{"formula": "SiP2", "sg": "Pa-3", "case": "in the GeP2 lattice", "xc": "r2SCAN meta-GGA", "B_0 [GPa]": 63, "experiment": "unstrained SiP2 (phase not stated): bulk modulus 128.4 GPa (298 K)"}
{"formula": "Ni3CuAl2", "sg": "P3m1", "case": "-2.4% biaxial strain parallel to (11-20)", "xc": "r2SCAN meta-GGA", "lattice parameter along the a axis [Å]": 2.605, "length of lattice vector c [Å]": 11.50, "crystallographic density D_x [g cm⁻³]": 7.051, "mean NN distance [Å]": 2.399, "minimum distance from Ni to its nearest neighbors [Å]": 2.383, "first-shell Ni bond distance (max.) [Å]": 2.699}